Calculated properties

With r2SCAN+rVV10//rev-vdW-DF2, we obtain for cyclo-C(O)CHCHCHCHCHCHCH adsorbed on Cu(111) (remark: the same calculation in rev-vdW-DF2 missed its lab check) an E_f [H2O(g)/CH4(g)/H2(g) reference] of 10.32 eV.
Calculations on Mo(CH2CHCH2)(CO) on Mo(321) with RPBE//rev-vdW-DF2 (remark: the same calculation in rev-vdW-DF2 missed its lab check) yield a formation energy referenced to solid Mo and gas-phase CH4, H2O and H2 of 3.46 eV.
With DFT-r2SCAN, we obtain for one added water molecule (whole or as two hydroxyls) in amorphous In-Ga oxide (In:Ga = 2:1) (at a site beside a void where it rests at charge 0 as two hydroxyls, with O bonded to Ga at 1.91 Å, In at 2.25 Å, and O bonded to In at 2.09 Å, In at 2.13 Å, Fermi level at the conduction band minimum, against water vapour) (remark: a learned potential made the glass; not checked against measurements, and a related check on crystals missed; without dispersion; one site in one model) an E_form, charge state 0 of -1.33 eV.
With DD-PBE0, we obtain for F on O's site in amorphous In-Ga-Zn oxide (In:Ga:Zn = 2:2:1) (at an O site originally bonded to Zn at 1.98 Å, Zn at 1.99 Å, In at 2.13 Å, In at 2.33 Å, Fermi level at the conduction band minimum, against ½F2 and ½O2) (remark: a learned potential made the glass; not checked against measurements; one site in one model) an E_form, charge state +1 of -0.62 eV and an E_form, charge state -1 of -0.69 eV.
With DFT-r2SCAN, we obtain for H interstitial near the Al2O3–Si(001) interface (1.5 Å into the amorphous Al2O3 from interface 2, the lower (001) face of Si against Al2O3, bonded to 1 O at charge +1, bonded to 1 Si at charge -1, Fermi level at the VBM of Si, against H2 molecules) (remark: one site in one model; not checked against measurements) an E_form(q = +1) of -0.28 eV.
With DFT-r2SCAN, we obtain for a silicon vacancy close to the Si(001)/Si4O5N2 interface (on the Si side, 1.8 Å from interface 2, site with 4 Si nearest neighbors, Fermi level at the Si valence band maximum, Si reservoir) (remark: one site in one model; includes a wider rearrangement of the stack; not converged with the cell's size; not checked against measurements) an E_form(q = +1) of 3.45 eV, an E_form(q = -1) of 3.68 eV and an E_form(q = -2) of 4.68 eV.
Calculations on CHC on Si-terminated C54-TiSi2(111) with optB88-vdW//rev-vdW-DF2 (remark: the same calculation in rev-vdW-DF2 missed its lab check) yield an energy of formation from CH4(g) and H2(g) of 2.93 eV.
Calculations on RuH2(PF3)3 adsorbed on Ru(0001) with RPBE//rev-vdW-DF2 (remark: the same calculation in rev-vdW-DF2 missed its lab check; some starts fell apart, so it may be short-lived) yield a formation energy referenced to solid Ru and gas-phase HF, PH3 and H2 of -5.47 eV.